Cd3AlGa2Bi3Te3 (Cc) was studied in r2SCAN+D4, where its volume per atom equals 33.2 Å³/atom.
BaV5O8 (P4/m) was studied in r2SCAN+D3(BJ), where its volume per atom equals 10.6 Å³/atom.